At the r2SCAN+rVV10//rev-vdW-DF2 level, CH₃CH(CH₃)CH₃/RhAl(110) with mixed Al/Rh termination (remark: the same calculation in rev-vdW-DF2 missed its lab check on binding energies) shows a Gibbs adsorption energy within the harmonic approximation at 200 °C and 10 Pa of 0.54 eV, a Gibbs adsorption energy within the harmonic approximation at 300 °C and 10 Pa of 0.76 eV and a Gibbs adsorption energy within the harmonic approximation at 400 °C and 10 Pa of 0.98 eV.
According to optB88-vdW//rev-vdW-DF2, Ir(211) with adsorbed BH₂OC(CF₃)(CHC(CF₃)(O)) (remark: the same calculation in rev-vdW-DF2 missed its lab check on binding energies; a bond is so stretched that an adsorbate may be little more than its pieces; some starts fell apart, so it may be short-lived) has a Gibbs adsorption energy within the harmonic approximation at 200 °C and 10 Pa of -1.40 eV, a Gibbs adsorption energy within the harmonic approximation at 300 °C and 10 Pa of -1.11 eV and a Gibbs adsorption energy within the harmonic approximation at 400 °C and 10 Pa of -0.82 eV.
According to rev-vdW-DF2, CH₃NC(CH₃)NCH₂/NiSi(111) with mixed Ni/Si termination (remark: this method missed its lab check on binding energies) has a Gibbs adsorption energy within the harmonic approximation at 200 °C and 10 Pa of -1.67 eV, a Gibbs adsorption energy within the harmonic approximation at 300 °C and 10 Pa of -1.35 eV and a Gibbs adsorption energy within the harmonic approximation at 400 °C and 10 Pa of -1.03 eV.
At the optB88-vdW//rev-vdW-DF2 level, SiCl₂* on Si-terminated NiSi₂(111) (remark: the same calculation in rev-vdW-DF2 missed its lab check on binding energies) shows a Gibbs adsorption energy within the harmonic approximation at 200 °C and 10 Pa of -0.48 eV, a Gibbs adsorption energy within the harmonic approximation at 300 °C and 10 Pa of -0.22 eV and a Gibbs adsorption energy within the harmonic approximation at 400 °C and 10 Pa of 0.03 eV.
At the r2SCAN+rVV10//rev-vdW-DF2 level, SiCl₃F* on Si-terminated CoSi₂(111) (remark: the same calculation in rev-vdW-DF2 missed its lab check on binding energies) shows a Gibbs adsorption energy within the harmonic approximation at 200 °C and 10 Pa of 0.81 eV, a Gibbs adsorption energy within the harmonic approximation at 300 °C and 10 Pa of 1.04 eV and a Gibbs adsorption energy within the harmonic approximation at 400 °C and 10 Pa of 1.28 eV.
At the optB88-vdW//rev-vdW-DF2 level, the SiBr₃N(CH₃)₂/TiSi₂(021) adsorption system (C49 phase, Si outermost layer, axes ordered a < c < b) (remark: the same calculation in rev-vdW-DF2 missed its lab check on binding energies) shows a Gibbs adsorption energy within the harmonic approximation at 200 °C and 10 Pa of 0.57 eV, a Gibbs adsorption energy within the harmonic approximation at 300 °C and 10 Pa of 0.86 eV and a Gibbs adsorption energy within the harmonic approximation at 400 °C and 10 Pa of 1.14 eV.
According to RPBE//rev-vdW-DF2, SiH₂I₂(ads) on HfSi(210) (Si-term., b < c < a) (remark: the same calculation in rev-vdW-DF2 missed its lab check on binding energies; some starts fell apart, so it may be short-lived) has a Gibbs adsorption energy within the harmonic approximation at 200 °C and 10 Pa of 0.38 eV, a Gibbs adsorption energy within the harmonic approximation at 300 °C and 10 Pa of 0.65 eV and a Gibbs adsorption energy within the harmonic approximation at 400 °C and 10 Pa of 0.92 eV.
According to r2SCAN+rVV10//rev-vdW-DF2, HCHO adsorbed on Si-terminated tetragonal WSi2(112) (remark: the same calculation in rev-vdW-DF2 missed its lab check on binding energies) has a Gibbs adsorption energy within the harmonic approximation at 200 °C and 10 Pa of -0.76 eV, a Gibbs adsorption energy within the harmonic approximation at 300 °C and 10 Pa of -0.50 eV and a Gibbs adsorption energy within the harmonic approximation at 400 °C and 10 Pa of -0.24 eV.
According to RPBE//rev-vdW-DF2, atomic I adsorbed on Si-terminated hexagonal MoSi2(10-11) (remark: the same calculation in rev-vdW-DF2 missed its lab check on binding energies; the surface itself rearranges) has a Gibbs adsorption energy within the harmonic approximation at 200 °C and 10 Pa of -1.03 eV, a Gibbs adsorption energy within the harmonic approximation at 300 °C and 10 Pa of -0.82 eV and a Gibbs adsorption energy within the harmonic approximation at 400 °C and 10 Pa of -0.61 eV.
At the r2SCAN+rVV10//rev-vdW-DF2 level, HCHO on Mo(110) (remark: the same calculation in rev-vdW-DF2 missed its lab check on binding energies) shows a Gibbs adsorption energy within the harmonic approximation at 200 °C and 10 Pa of -1.41 eV, a Gibbs adsorption energy within the harmonic approximation at 300 °C and 10 Pa of -1.14 eV and a Gibbs adsorption energy within the harmonic approximation at 400 °C and 10 Pa of -0.89 eV.
According to rev-vdW-DF2, Ru(MeCp)2 adsorbed on Ru(0001) (remark: this method missed its lab check on binding energies) has a Gibbs adsorption energy within the harmonic approximation at 200 °C and 10 Pa of -0.01 eV, a Gibbs adsorption energy within the harmonic approximation at 300 °C and 10 Pa of 0.26 eV and a Gibbs adsorption energy within the harmonic approximation at 400 °C and 10 Pa of 0.52 eV.
According to rev-vdW-DF2, Ir(acac)(CO)2 adsorbed on Al/Ir-terminated IrAl(110) (acac: acetylacetonate) (remark: this method missed its lab check on binding energies) has a Gibbs adsorption energy within the harmonic approximation at 200 °C and 10 Pa of -1.23 eV, a Gibbs adsorption energy within the harmonic approximation at 300 °C and 10 Pa of -0.93 eV and a Gibbs adsorption energy within the harmonic approximation at 400 °C and 10 Pa of -0.63 eV.
At the r2SCAN+rVV10//rev-vdW-DF2 level, Al[MeC(NiPr)2](CH₃)₂ adsorbed on AlNi-terminated NiAl(110) (iPr-amd: N,N'-diisopropylacetamidinate) (remark: the same calculation in rev-vdW-DF2 missed its lab check on binding energies) shows a Gibbs adsorption energy within the harmonic approximation at 200 °C and 10 Pa of 0.56 eV, a Gibbs adsorption energy within the harmonic approximation at 300 °C and 10 Pa of 0.85 eV and a Gibbs adsorption energy within the harmonic approximation at 400 °C and 10 Pa of 1.14 eV.
At the RPBE//rev-vdW-DF2 level, the Al(N(CH₃)₂)Br₂ adspecies on (110)-oriented, aluminum-terminated gamma TiAl (remark: the same calculation in rev-vdW-DF2 missed its lab check on binding energies) shows a Gibbs adsorption energy within the harmonic approximation at 200 °C and 10 Pa of 0.11 eV, a Gibbs adsorption energy within the harmonic approximation at 300 °C and 10 Pa of 0.40 eV and a Gibbs adsorption energy within the harmonic approximation at 400 °C and 10 Pa of 0.69 eV.
At the optB88-vdW//rev-vdW-DF2 level, Cu(acac)2 adsorbed on Al-terminated θ-CuAl2(001) (acac: acetylacetonate) (remark: the same calculation in rev-vdW-DF2 missed its lab check on binding energies; a bond is so stretched that an adsorbate may be little more than its pieces) shows a Gibbs adsorption energy within the harmonic approximation at 200 °C and 10 Pa of -3.22 eV, a Gibbs adsorption energy within the harmonic approximation at 300 °C and 10 Pa of -2.90 eV and a Gibbs adsorption energy within the harmonic approximation at 400 °C and 10 Pa of -2.58 eV.
According to rev-vdW-DF2, CH₃CH₂NHCH₃/δ-Ni₂Si(100) (Ni-terminated, axes b < a < c) (remark: this method missed its lab check on binding energies) has a Gibbs adsorption energy within the harmonic approximation at 200 °C and 10 Pa of -0.24 eV, a Gibbs adsorption energy within the harmonic approximation at 300 °C and 10 Pa of 0.02 eV and a Gibbs adsorption energy within the harmonic approximation at 400 °C and 10 Pa of 0.28 eV.